DFT results

| Formula | System | Functional | Remark | Result |
|---|---|---|---|---|
| reaction Ru(PhEt)(chd)* → Ru(cyclo[CH2CHCHCHCHCH])(PhEt)* + H* on Ru(0001) precovered with 7.5 NH per nm² | 1.59 nm² cell, PhEt: ethylbenzene, chd: 1,3-cyclohexadiene | harmonic transition-state theory on RPBE//rev-vdW-DF2 | any barrier to entering the layer is left out; may be too fast, as any rise to the separated fragments isn't counted | log10(s_r) at 300 °C, with s_r the reactive sticking coefficient without blocking by the layer -20.0 |
| decomposition of surface-bound MoCl₅ to surface-bound MoCl₄ and Cl on Mo(110) with 10.7 coadsorbed NH per nm² | 1.12 nm² cell | harmonic transition-state theory on rev-vdW-DF2 | this method missed its lab check on clean surfaces' barriers; the barrier may be too high, as the path starts above the reactants' lowest state; the layer rearranges into a higher form than its reference, and a lower one may exist; may be too fast, as any rise to the separated fragments isn't counted | log10(s_r) at 300 °C, with s_r the reactive sticking coefficient without blocking by the layer 0.0 |
| reaction Rh(acac)3* → Rh(CH3C(O)CHC(CH2)O)(acac)2* + H* on Rh(111) precovered with 0.6 acac per nm² | 1.57 nm² cell, acac: acetylacetonate | harmonic transition-state theory on optB88-vdW//rev-vdW-DF2 | the same calculation in rev-vdW-DF2 missed its lab check on clean surfaces' barriers; any barrier to entering the layer is left out; may be too fast, as any rise to the separated fragments isn't counted | log10(s_r) at 300 °C, with s_r the reactive sticking coefficient without blocking by the layer 0.0 |
| the reaction N2* → 2 N* on Ir(211) precovered with 11.0 F per nm² | 1.09 nm² cell | harmonic transition-state theory on rev-vdW-DF2 | this method missed its lab check on clean surfaces' barriers; the barrier may be too high, as the path starts above the reactants' lowest state; the layer rearranges into a higher form than its reference, and a lower one may exist | log10(s_r) at 300 °C, with s_r the reactive sticking coefficient without blocking by the layer -21.0 |
| reaction Cu(acac)2* → Cu(acac)* + acac* on Al-terminated θ-CuAl2(001) precovered with 21.9 Cu per nm² | 1.83 nm² cell, acac: acetylacetonate | harmonic transition-state theory on RPBE//rev-vdW-DF2 | the barrier may be far too high, as the path may not begin at the reactant's lowest pose; the surface itself rearranges; counts from the reactant's rearranged layer; the layer is metastable; may be too fast, as any rise to the separated fragments isn't counted | reactive sticking coefficient at 300 °C (log10) 0.0 |